At the DFT (PBEsol) level, Bi1 Ni6 V1 (P4/mmm) (-1% biaxial strain in the (001) plane) shows a volume of 12 Å³/atom.